First-principles data

GLLB-SC predicts that rock-salt rubidium fluoride has a conduction-band effective mass of 0.54 m0.
PBEsol predicts that Cu2CdSnO4 in P-3m1 (-0.5% biaxial strain in the (10-10) plane) has a V/N of 14 Å³/atom.
rev-vdW-DF2 predicts that Janus SnSSe in P3m1, no. 156 (P3m1 configuration, 50% heteroatomic pairs) has a V/N of 25 Å³/atom.
PBE gives MnFeAl₂ in P4/mmm, no. 123 (uniaxially strained by -1.5% along [100]) a N(E) within ~0.2 eV of E_F of 0.782 states/eV per atom, a mean Fermi speed of 2.678 10⁵ m/s, a spin polarization near E_F of -59.41 % and a maximum local spin moment of 2.207 μB.
PBEsol gives Ga₃AsSb₂ in I-4m2, no. 119 (-1.5% equibiaxial strain in (001)) a V/N of 26 Å³/atom.
PBEsol gives ordered SrHf₀.₅Zr₀.₅O₃ in P4/mmm, no. 123 (P = 5 GPa) a V/N of 14 Å³/atom.
SevenNet-l3i5+D3(BJ) (machine-learned potential) gives ordered InTe₀.₅Se₀.₅ in Cm, no. 8 (under +3.38% shear between [001] and [010]) a ΔE vs. the undeformed cell of 1.570 meV/atom and a stress in shear of 0.456 GPa.
LDA gives Ni₃Au₅ in P4mm, no. 99 a maximum local spin moment of 0.439 μB.